PET-OMAD-S (machine-learned potential) gives monoclinic In3AlPAs3 (space group Pm) a volume of 26.1 Å3/atom.
PET-OMat-S (machine-learned potential) gives trigonal Au3Ag2Cu2Al2 (space group P3m1) (at 4.5 GPa) a volume of 15.3 Å3/atom.
DFT-PBE predicts that HgCuAl2O4 (space group P-6m2) has a volume of 11.6 Å3/atom.
DFT-PBEsol predicts that Mg4SSeTe2 (space group Cm) has a volume of 28.5 Å3/atom.
DFT (LDA) gives orthorhombic Ir5Co3Al8 (space group Amm2) (biaxially strained by -1% in the (100) plane) a volume of 12.3 Å3/atom.
DFT-r2SCAN gives cubic Ag2AuBi (space group F-43m) a volume of 20.7 Å3/atom.
DFT-PBEsol gives rock-salt lutetium monobismuthide a volume of 28.9 Å3/atom.
DFT-PBEsol gives FePtPd2Ni4 (space group Pmm2) a volume of 12.3 Å3/atom.